DFT results

[PBEsol on rescaled r²SCAN geometries] orthorhombic molybdenum nitride MoN in Pnma, chlorine interstitial migration, at rest Cl takes a site of N and pushes that atom out (remark: not checked against measurements; the small cell strains the interstitial, raising its energy; the small cell strains the saddle, raising its energy; an unconverged hop may be higher; a lower path may have been missed): E_m along [010] (no ZPE) = 5.17 eV, activation energy for migration parallel to [010] including r2SCAN zero-point energy = 5.16 eV